Simulation summary

Crystal, System, Method, Remark, ΔE_mix vs. isostructural 2D MoSSe and 2D MoTeSe [meV per atom]
Mo₄Te₃SSe₄, two-dimensional structure, DFT (LDA), doubtful: it includes the strain energy of another functional's geometry, 4.930